Simulation summary

Co₃Si (I4/mcm), Zn substituting for Si, on 1 of 8 sublattice sites
functional: DFT-PBEsol
substitutional energy: 2.20 eV

In₃Ga₂As₂Sb₃ (R3m), N substituting for As (next to 4 In), on 1 of 8 sublattice sites
functional: DFT (r2SCAN)
substitutional energy: 1.94 eV

PbZn₃S₄ (P4̄3m), Li substituting for Zn, on 1 of 12 sublattice sites
functional: MACE-MPA-0 (machine-learned potential)
substitutional energy: -1.31 eV

K₂TlInO₄ (P2/m), Ga substituting for Tl, on 1 of 6 sublattice sites
functional: DFT-PBEsol
substitutional energy: -2.37 eV

WC-type tantalum mononitride, Ba substituting for Ta, on 1 of 18 sublattice sites
functional: hybrid DFT (HSE06)
substitutional energy: 9.21 eV

CuBi4Te7 (P-3m1), Ge substituting for Bi (site 2 of 2), 1 in 12
functional: TM
remark: doubtful: it includes the strain energy of another functional's geometry
substitutional energy: 0.65 eV

La₂Au₄GaGe₃ (P4̄m2), Si substituting for Ga, on 1 of 4 sublattice sites
functional: DFT-PBEsol
substitutional energy: 0.26 eV

AgInTe2 (I-42d), Pt substituting for Ag, 1 in 8
functional: SevenNet-0 (machine-learned potential)
substitutional energy: 0.17 eV

Sc₂ZnO₄ (R3m), F substituting for O (site 2 of 4), on 1 of 16 sublattice sites
functional: r2SCAN+rVV10
substitutional energy: 1.70 eV

Y2PtSi3 (P6/mmm), Hf substituting for Y (next to 12 Si), 1 in 8
functional: DFT (LDA)
remark: doubtful: it includes the strain energy of another functional's geometry
substitutional energy: 1.34 eV

LiCuAl₂Se₄ (I4̄), Pb substituting for Li, on 1 of 8 sublattice sites
functional: DFT-PBEsol
remark: doubtful
substitutional energy: 3.85 eV

delafossite CuInO2 (R-3m), Hf substituting for In, 1 in 7
functional: MACE-MPA-0 (machine-learned potential)
substitutional energy: -4.87 eV

MgPt7Ge2Bi2 (Fmmm), Sb substituting for Ge, 1 in 4
functional: optB88-vdW
remark: doubtful: it includes the strain energy of another functional's geometry
substitutional energy: 0.18 eV

Co₅Pd₃ (I4/mmm), Zn substituting for Co (next to 8 Co and 4 Pd), on 1 of 20 sublattice sites
functional: PET-OMat-S (machine-learned potential)
substitutional energy: -0.61 eV

tungstenite (tungsten disulphide) (P6₃/mmc), Mn substituting for W, on 1 of 8 sublattice sites
functional: DFT (LDA)
remark: doubtful: it includes the strain energy of another functional's geometry
substitutional energy: 1.82 eV

Zr₂Ge₃SiN₈ (R3m), Sb substituting for Si, on 1 of 4 sublattice sites
functional: DFT (r2SCAN)
substitutional energy: 3.70 eV

Ag₂In (P6̄2m), Cd substituting for In (site 1 of 2), on 1 of 9 sublattice sites
functional: PET-OMAD-S (machine-learned potential)
substitutional energy: -0.07 eV

NiAs-type TiSe (P63/mmc), Bi substituting for Ti, 1 in 18
functional: DFT-PBEsol
substitutional energy: 4.80 eV

MgY2Al (P4/mmm), Zn substituting for Al, 1 in 8
functional: r2SCAN+SOC
remark: doubtful: it includes the strain energy of another functional's geometry
substitutional energy: 0.38 eV

Fr₂AgTlI₆ (Fm3̄m), Cd substituting for Tl, on 1 of 4 sublattice sites
functional: DFT (r2SCAN)
remark: doubtful
substitutional energy: -0.26 eV

Al6P5Sb (C2), Ge substituting for Sb, 1 in 4
functional: hybrid DFT (HSE06)
remark: doubtful: it includes the strain energy of another functional's geometry
substitutional energy: 1.62 eV

Na₂AgPbCl₆ (R3), S substituting for Cl (site 2 of 2), on 1 of 24 sublattice sites
functional: DFT-PBEsol
substitutional energy: 2.13 eV

Hf₂GeN (P6₃/mmc), C substituting for N, on 1 of 8 sublattice sites
functional: DFT-PBEsol
substitutional energy: 1.07 eV

Rb₂CrH₅ (P4/mmm), Cd substituting for Cr, on 1 of 4 sublattice sites
functional: DFT (r2SCAN)
remark: not the ground state
substitutional energy: 1.83 eV